{"formula": "Al₂CuAgS₄", "sg": "No. 82", "xc": "HSE06", "calculated energy band gap [eV]": 3.07}